DFT results

compound & space group & case & theory & remark & result \\
\hline
luzonite AlAs$_{4}$Ga$_{3}$ & - & As-site C ($\mathrm{C_{As}}$), ordered alloy & r2SCAN meta-GGA & - & net atomic charge of C from Bader analysis, defect charge state -1 -1.80 e \\
cubic Sc2O3 & Ia-3 & C on O's site & r2SCAN meta-GGA & this charge state isn't settled & net atomic charge of C from Bader analysis, defect charge state +6 2.07 e \\
α-NbO$_{2}$ & - & C interstitial ($\mathrm{C_{i}}$) & r2SCAN meta-GGA & this charge state isn't settled & net atomic charge of C from Bader analysis, defect charge state +6 -0.51 e; net atomic charge of C from Bader analysis, defect charge state +4 -0.59 e; net atomic charge of C from Bader analysis, defect charge state +2 -0.48 e; net atomic charge of C from Bader analysis, defect charge state 0 -1.27 e \\
clean GaAs(110), strained by −3.0% in its plane & - & neutral C atom on As's site, 1.27 nm² cell & r²SCAN+rVV10 & - & net Bader charge on the C atom in the outermost atomic layer -1.24 e; second-layer C Bader charge -1.47 e; Bader partial charge on carbon in the 3rd atomic layer -1.45 e; q$_{Bader}$(C), fourth atomic layer -1.45 e; Bader charge of C in the sixth atomic layer -1.45 e \\